Calculated properties

rev-vdW-DF2 gives the CH$_{3}$O adsorbate on Pt(111) (remark: this method missed its lab check) a formation energy E$_{f}$ with respect to gaseous CH$_{4}$, H$_{2}$O and H$_{2}$ of 1.56 eV.
ωB97M-V//r²SCAN+rVV10 predicts that SiH$_{2}$Cl$_{2}$ on unpassivated GaAs(110) (associative (non-dissociative) adsorption at 0.74 nm⁻²) (remark: the same calculation in r2SCAN+rVV10 missed its lab check; at best metastable, as a reacted form is lower in r2SCAN+rVV10) has an E$_{slab}$+ads − E$_{slab}$ − E$_{ads}$,free of -0.60 eV.
ωB97M-V/SMD//B3LYP-D4 gives B–O bond cleavage in B(OH)$_{2}$-OSi(OH)$_{3}$ (a borosilicate glass cluster model) by NH$_{3}$ in aqueous solution (1 M etchant, 3 more waters treated explicitly, associative channel, distinct from the lowest-lying path found) (remark: this method missed its lab check) a Gibbs free energy of activation ΔG‡ at 25 °C for the greatest climb from the reactants or any previously reached minimum of 99.3 kJ mol⁻¹.
B2GP-PLYP-D3(BJ)//ωB97X-D3(BJ) predicts that the gas-phase dissociative ionization e⁻ + PtCl3 → PtCl2 + Cl⁺ + 2 e⁻ (remark: not checked against measurements) has a 0 K thermochemical threshold energy of 14.80 eV.
DFT (r2SCAN) gives silicon-doped GaAs (F-43m) with a dopant concentration of 8.1×10²⁰ atoms/cm³ (3.7% of the arsenic replaced) (periodic neutral impurities, r2SCAN lattice of the undoped host, spin-orbit coupling neglected) (remark: the same calculation in HSE06 missed its lab check) an absorption-edge blueshift of 0.433 eV, a hole optical effective mass of 0.412 m_0 and a bare plasma energy of 1.65 eV.
LAK on r²SCAN geometries predicts that an O atom (bonded to 2 In, 1 Ga and 1 Zn; 3.61 Å from the defect) at an O vacancy holding one H (charge -1; as H on metal; the missing O was bonded to 2 In and 1 Ga; nearest metals Ga at 1.6 Å, In at 1.9 Å, In at 2.3 Å, In at 3.2 Å and Zn at 3.3 Å) in a-InGaZnO (In:Ga:Zn = 1:2:1) (remark: such values missed their lab check; a learned potential made the glass; metals trap two of the electrons, and in HSE06 such forms are almost never as stable as charge +1) has a ¹⁷O quadrupolar coupling constant C_Q of 1.43 MHz.
ωB97M-V//ωB97X-D3(BJ) gives the gas-phase dissociation OsO2F2⁺ → OsO2F⁺ + F (remark: not checked against measurements) a ΔE of dissociation at 0 K of 3.06 eV.
rev-vdW-DF2 gives the reaction SiH3N(CH3)2* → N(CH3)2* + SiH3* on Si-terminated tetragonal MoSi2(112) precovered with 12.1 O per nm² (1.24 nm² cell) (remark: this method missed its lab check on clean surfaces' barriers; the layer has a lower arrangement that the search missed; the surface itself rearranges; may include a further rebuilding of the surface; any barrier to entering the layer is left out) an E$_{TS}$ relative to the gas-phase reactant of -0.14 eV.
r²SCAN on HSE06 geometries gives a Ga$_{\mathrm{i}}$ center in β-Ga$_{2}$O$_{3}$ (charge +2, spin 1/2, about Cs symmetry, nucleus: O with 3 Ga at 1.85 to 1.98 Å, 2.94 Å from the atom with the most spin, mean of 2 alike) (remark: this charge is never the stable one) a ¹⁷O nuclear quadrupole coupling e²Qq/h of 5.71 MHz and a local spin population from Voronoi analysis of 0.085 electrons.
RPBE//r²SCAN+rVV10 predicts that the etch step (*Ge)2(*SiH)SiF + HF(g) + H2O(g) → (*Ge)(*SiH)SiF2 + *GeH + H2O(g) (HF breaking the Si-Ge back bond, with H2O as the proton's relay; Ge in place of two of the site's Si neighbours) on Si(100)-(2×1), with one H on each dimer atom (1.18 nm² cell) (remark: r2SCAN+rVV10 missed its lab check on barriers; a higher saddle may lie on the way; the saddle covers only a later part of the step) has an activation energy E$_{a}$, referenced to the adsorbed state of 1.13 eV and a relative energy of the transition state, with the separated reactants as zero of 1.09 eV.
r²SCAN + a Boltzmann size-effect model gives NiAs-type SnIr (J ∥ [$\bar{1}$2$\bar{1}$0] on (10$\bar{1}$0), single crystal, Fuchs-Sondheimer-type diffuse surfaces with p = 0) (remark: not checked against measurements; its bulk resistivity comes from a calculation that missed its lab check) a resistivity at 295 K for a film thickness of 5 nm of 19.2 micro-ohm cm, a resistivity at 295 K for a film thickness of 10 nm of 13.8 micro-ohm cm and a resistivity at 295 K for a film thickness of 20 nm of 10.8 micro-ohm cm.
DFT (r2SCAN) predicts that near-interfacial V_O defect with one N atom added, a-Al$_{2}$O$_{3}$ on a-InGa$_{3}$Zn$_{2}$O$_{8}$ (within non-crystalline InGa$_{3}$Zn$_{2}$O$_{8}$, 0.8 Å from interface no. 2) (remark: one site in one model; a metastable level in HSE06; the glass itself may hold the carrier; the same calculation in HSE06 missed its lab check) has a (+1/0) charge transition level above the a-InGa$_{3}$Zn$_{2}$O$_{8}$ VBM of 1.27 eV and a (0/-1) charge transition level above the a-InGa$_{3}$Zn$_{2}$O$_{8}$ VBM of 1.50 eV.